| Crystal | Space group | Case | Theory | Remark | Result |
|---|---|---|---|---|---|
| interstitial C near the interface of amorphous Al2O3 on amorphous InGa3Zn2O8 | - | 0.8 Å into the amorphous InGa3Zn2O8 from interface 2, bonded to 1 Ga + 2 O at charge +2, bonded to 1 Ga + 1 In + 1 O at charge 0 | HSE06 | one site in one model; one charge is only metastable; the glass itself may hold the carrier; this method missed its lab check; includes rebonding | vertical defect level above the valence band edge of amorphous InGa3Zn2O8, charge state 0 to +1 1.39 eV; structural relaxation energy after vertical charging, q = 0 to q = +1 1.55 eV; ΔQ (+1/0) 11.2 amu^½ Å |
| thermal atomic layer deposition of Ru on Ru(0001) using RuH2(PF3)4, O2 and NH3, pulsed in that order | - | doses: 10 Pa for 2 s then 100 Pa for 10 s then 100 Pa for 10 s, with 5 s purges | a mean-field microkinetic model on r²SCAN+rVV10//rev-vdW-DF2 (worse than guessing on published processes) | this model missed its lab check; no growth of Ru, with solid RuO2 favoured; that may be false, as this functional puts deposition too far uphill; the precursor alone deposits more if its residues can form a compound | net Ru growth per cycle at 400 °C 0.00 atoms/nm² |
| tantalum silicide TaSi2 | P6_222 | Ga at the Si position (Ga_Si), rich limits from the elemental reference phases or the onset of spontaneous vacancy formation, neglecting secondary compound phases | PBEsol on r²SCAN geometries | not checked against measurements | solution energy of Ga under Ta-rich conditions, relative to bulk Ga -0.42 eV; solution energy of Ga under Si-rich conditions, relative to bulk Ga 0.45 eV |
| heavily doped InSb (F-43m) with 1.56% substitution of Sb by N ([N] = 2.3×10²⁰ cm⁻³) | - | without spin-orbit coupling, r2SCAN+rVV10 cell size and shape kept as before doping, periodically spaced neutral dopants | LAK on r²SCAN geometries | not checked against measurements; the doped cell's gap is inverted; the doped cell is a semimetal | shift of the lowest split CBM level upon doping -0.436 eV; spectral weight (split conduction band edge, lowest level) 52 %; energy of the second-lowest split conduction-band-edge level in the doped crystal relative to the undoped edge 0.322 eV; fraction of conduction-band-edge spectral weight in the second lowest of the split levels 42 % |
| amorphous In-Ga-Zn oxide (In:Ga:Zn = 4:2:3) | - | O atom (bonded to 2 In and 1 Zn; 3.43 Å from the defect) at an O vacancy holding two H (charge 0; as two H on metals; the missing O was bonded to 1 In, 1 Ga and 2 Zn; nearest metals Ga at 1.6 Å, Zn at 1.9 Å, In at 2.5 Å, Zn at 2.7 Å and Zn at 3.4 Å) | r2SCAN | not checked against measurements; a learned potential made the glass; with the core hole its sign may differ | initial-state O 1s core-level binding energy shift relative to the O average in the defect-free film -0.48 eV; O 1s binding energy shift without final-state effects, relative to the same atom in the absence of the defect -0.19 eV |
| CuInP2S6-type monolayer of CuInP2Se6 | - | at -1% biaxial strain, in a form with the mobile ion in the middle plane, moved towards the other metal, on the polar form's lattice | r2SCAN | not checked against measurements | energy measured from the polar state 110.45 meV per 10-atom cell |
| gaseous FeBr(CO)3 | - | name: bromotricarbonyliron | binary-encounter-Bethe (BEB) theory on G0W0 levels//ωB97X-D3(BJ) | not checked against measurements; a ground state's spin is unsure | electron-impact TICS at 70 eV 16.3 Å²; electron-impact TICS at 100 eV 16.6 Å²; electron-impact TICS at 200 eV 14.3 Å²; electron-impact TICS at 500 eV 9.01 Å²; electron-impact TICS at 1000 eV 5.64 Å² |
| zinc-blende AlP | F-43m | Sr at the Al position (Sr_Al), using elemental reference phases for the atomic chemical potentials | HSE06 | not checked against measurements | formation energy (EF = Eg/2) 2.11 eV; ground-state defect charge for EF − EV = Eg/2 -1 e; defect formation energy ΔHD,q (q = 0, EF = EV) 2.28 eV; defect formation energy ΔHD,q (q = -1, EF = EV) 3.25 eV |
| 2H-AlN | - | H-Ca pair (H_i–Ca_Al), charge -1, spin 1/2, about Cs symmetry, nucleus: Al with 4 N at 1.88 to 1.90 Å, 4.02 Å from the atom with the most spin | r²SCAN on HSE06 geometries | this charge is never the stable one | ²⁷Al quadrupolar coupling constant 1.99 MHz; net unpaired spin inside the atomic Voronoi polyhedron 0.010 electrons |
| Zr-substituted Zn2SnO4 (P4122) (3.12% Zn-site substitution, [Zr] = 7.7×10²⁰ cm⁻³) | - | periodic neutral impurity centers of point group 2, first coordination shell of 6 O, pristine r2SCAN lattice vectors, non-SOC calculation | r2SCAN | not checked against measurements; another form is close in energy, and other methods may prefer it | Fermi level position above the CBM 1.362 eV |
| a-HfO2 (6.7 F/nm²) | - | surface Hf atom (bonded to 5 F and O, and to N of the adsorbate; 1.7 Å below the adsorbate-free surface's top heavy atom) beside intact adsorbed N2H4, θ = 0.84 nm⁻² | r²SCAN ΔSCF on r²SCAN+rVV10 geometries | its lab check passed, but had no case like this; one small patch, and a learned potential made the glass; the surface is metastable, as it has a lower form; a bond of the surface opens; less sure for a transition metal in a compound | Hf 4f7/2 relative binding energy (substrate line set to zero) 1.34 eV; initial-state Hf 4f7/2 chemical shift referenced to the substrate signal 0.76 eV; final-state contribution to the Hf 4f7/2 core-level shift relative to the substrate peak 0.58 eV |
| sulfur vacancy with added NH near the interface of amorphous Al2O3 on monolayer MoS2 | - | 1.5 Å from interface 1 in monolayer MoS2 | r²SCAN+rVV10 | one site in one model; the passivant doesn't stay bonded at the defect; not checked against measurements | binding energy (positive if bound) relative to a free NH radical (Fermi level at the VBM of monolayer MoS2) 6.45 eV |
| pristine Al(111) | - | ordered monolayer of the phosphonic acid C11H25O3P (R-PO(OH)2 → RPO3H* + ½ H2, R = undecyl), areal density 3.63 nm⁻², 1-molecule supercell | r²SCAN+rVV10 on rev-vdW-DF2 geometries | this kind of calculation missed its lab check; such changes were mostly too negative; a thicker slab binds a little more weakly | ΔΦ -1.66 eV |
| aqueous cleavage of the Si-C bond of SiF3-CH2SiH3 (a cluster model of SiC or SiCO) by OH⁻ with N(CH3)4⁺ | - | 3 additional explicit water molecules, 1 M preassociated etchant, associative pathway | ωB97M-V/C-PCM//B3LYP-D4 | this method missed its lab check | overall free-energy barrier ΔG‡ (25 °C, largest climb from the reactants or any earlier minimum) 135.8 kJ/mol; log₁₀(k_TST/s⁻¹) per bond (25 °C, [preassociated etchant] = 1 M) -11.0 |
| (101) surface of α-cristobalite SiO2 with 4.9 Q³ silanols per nm² | - | reaction Zn-O-H* + TiCl4 → Zn-O-TiCl3* + HCl (next cycle's ligand exchange; following O-H* + ZnMe2 → O-ZnMe* + CH4 and then O-ZnMe* + H2O → O-Zn(OH)* + CH4; the grafted Zn is bonded to one O and one OH of the surface), calculated in a cell of 1.63 square nanometers | HSE06-D3(BJ)//r²SCAN+rVV10 | r2SCAN+rVV10 missed its lab check on barriers; other bonds change too | E_act, referenced to the start of the path 1.00 eV; E(TS) − E(separated reactants) -0.70 eV; reverse activation energy relative to the adsorbed products 0.18 eV; overall ΔE‡ including the desorption step (greatest rise from any state to any that follows it) 1.12 eV |
| a-In-Zn-O (cation ratio In:Zn = 1:5) | - | O atom (bonded to 2 In and 2 Zn; 3.80 Å from the defect) at interstitial H (charge -1; as a hydroxyl; nearest metals Zn at 2.4 Å, Zn at 2.4 Å, Zn at 2.7 Å, Zn at 2.7 Å and Zn at 3.0 Å) | r2SCAN | such values missed their lab check; a learned potential made the glass; it may ionize in a larger cell; metals trap two of the electrons, and in HSE06 such forms are almost never as stable as charge +1; includes a lasting rearrangement of the glass | electric quadrupole coupling constant C_Q of the O-17 nucleus -2.43 MHz; electric-field-gradient (EFG) asymmetry η 0.31 |